r2SCAN+rVV10 predicts that the band of the O-H stretch of OH bonded to Si (one mode per cell) at the reacting site after the step O-H* + SiH2I2 → O-SiH2I* + HI on α-cristobalite SiO2(101) with 4.9 single silanols per nm² (1.6 nm² cell) (remark: not checked against measurements; the product may have lower forms) has an infrared intensity per cell for polarization perpendicular to the surface of 37 km/mol.